First-principles data

GGA-PBEsol run on NbScO4 [P-4m2, no. 115], using the YNbO4 cell parameters (remark: doubtful) finished: electron effective mass m* = 0.61 m0